DFT results

Crystal  Space group  Method  Result
Y₂Au₂In₃  C2/m, no. 12  r²SCAN  number of electrons in occupied 4d states per Y atom 2.0; occupied Y 4d band centre relative to E_F -2.27 eV; number of electrons in occupied 5d states per Au atom 9.5; occupied Au 5d band centre relative to E_F -5.23 eV; number of electrons in occupied 5s states per In atom 1.1; occupied In 5s band centre relative to E_F -6.09 eV
VMnAl  P4/nmm  r²SCAN  number of electrons in occupied 3d states per V atom 3.9; occupied V 3d band centre relative to E_F -1.47 eV; number of electrons in occupied 3d states per Mn atom 5.8; occupied Mn 3d band centre relative to E_F -2.45 eV; number of electrons in occupied 3p states per Al atom 2.4; occupied Al 3p band centre relative to E_F -3.97 eV
Y₂CoRhGa  Imm2, no. 44  r²SCAN  number of electrons in occupied 4d states per Y atom 2.0; occupied Y 4d band centre relative to E_F -2.21 eV; number of electrons in occupied 3d states per Co atom 7.8; occupied Co 3d band centre relative to E_F -1.85 eV; number of electrons in occupied 4d states per Rh atom 8.4; occupied Rh 4d band centre relative to E_F -2.64 eV
Rb₃TcH₈  I4̄2m, no. 121  r²SCAN  number of electrons in occupied 4p states per Rb atom 6.0; normalized first moment of the occupied Rb 4p projected density of states about the VBM -11.89 eV; number of electrons in occupied 4d states per Tc atom 6.3; normalized first moment of the occupied Tc 4d projected density of states about the VBM -2.48 eV; number of electrons in occupied 1s states per H atom 1.3; normalized first moment of the occupied H 1s projected density of states about the VBM -3.31 eV
K₂LaYS₄  P2/m, no. 10  r²SCAN+rVV10  number of electrons in occupied 3p states per S atom 4.9; normalized first moment of the occupied S 3p projected density of states about the VBM -1.19 eV
ordered BaPdSb₀.₅As₀.₅  P6̄m2, no. 187  r²SCAN+rVV10  number of electrons in occupied 5p states per Ba atom 6.0; occupied Ba 5p band centre relative to E_F -13.10 eV; number of electrons in occupied 4d states per Pd atom 9.4; occupied Pd 4d band centre relative to E_F -2.57 eV; number of electrons in occupied 5s states per Sb atom 1.7; occupied Sb 5s band centre relative to E_F -9.12 eV
Na₆WO₆  R3̄, no. 148  r²SCAN  number of electrons in occupied 5d states per W atom 3.1; normalized first moment of the occupied W 5d projected density of states about the VBM -3.58 eV; number of electrons in occupied 2p states per O atom 5.1; normalized first moment of the occupied O 2p projected density of states about the VBM -1.49 eV
RhIr5Ga6  Cmmm  r²SCAN  number of electrons in occupied 4p states per Ga atom 2.1; occupied Ga 4p band centre relative to E_F -5.63 eV
Ba₂Pt₄InSn  P3̄m1, no. 164  r²SCAN  number of electrons in occupied 5p states per In atom 2.3; occupied In 5p band centre relative to E_F -3.20 eV; number of electrons in occupied 5s states per Sn atom 1.5; occupied Sn 5s band centre relative to E_F -8.10 eV; number of electrons in occupied 5p states per Sn atom 3.0; occupied Sn 5p band centre relative to E_F -3.41 eV
Hf₄MnPd  P4/mmm, no. 123  r²SCAN  number of electrons in occupied 5d states per Hf atom 3.1; occupied Hf 5d band centre relative to E_F -1.75 eV; number of electrons in occupied 3d states per Mn atom 5.5; occupied Mn 3d band centre relative to E_F -2.90 eV; number of electrons in occupied 4d states per Pd atom 9.2; occupied Pd 4d band centre relative to E_F -3.93 eV
Sc₄AgInAl₂  R3̄m, no. 166  r²SCAN  number of electrons in occupied 3d states per Sc atom 1.9; occupied Sc 3d band centre relative to E_F -1.74 eV; number of electrons in occupied 4d states per Ag atom 9.7; occupied Ag 4d band centre relative to E_F -5.27 eV; number of electrons in occupied 5s states per In atom 1.2; occupied In 5s band centre relative to E_F -6.27 eV
Hf₄Mn₃Ru  P4/mmm, no. 123  r²SCAN  number of electrons in occupied 5d states per Hf atom 3.1; occupied Hf 5d band centre relative to E_F -2.16 eV; number of electrons in occupied 3d states per Mn atom 5.9; occupied Mn 3d band centre relative to E_F -1.59 eV; number of electrons in occupied 4d states per Ru atom 7.4; occupied Ru 4d band centre relative to E_F -2.49 eV
Zn2SnO4  P4122  r²SCAN  number of electrons in occupied 2p states per O atom 5.2; normalized first moment of the occupied O 2p projected density of states about the VBM -2.69 eV
TlCrS₂  R3m, no. 160  r²SCAN  number of electrons in occupied 6s states per Tl atom 1.8; normalized first moment of the occupied Tl 6s projected density of states about the VBM -5.39 eV; number of electrons in occupied 6p states per Tl atom 1.0; number of electrons in occupied 3d states per Cr atom 4.7; normalized first moment of the occupied Cr 3d projected density of states about the VBM -2.56 eV; number of electrons in occupied 3p states per S atom 4.7
Sr₂La₂MgMnO₈  C2/m, no. 12  r²SCAN+U  number of electrons in occupied 2p states per O atom 5.1; normalized first moment of the occupied O 2p projected density of states about the VBM -1.91 eV
KCO₂N₅  P2₁/c, no. 14  r²SCAN  number of electrons in occupied 2p states per N atom 3.0; normalized first moment of the occupied N 2p projected density of states about the VBM -3.41 eV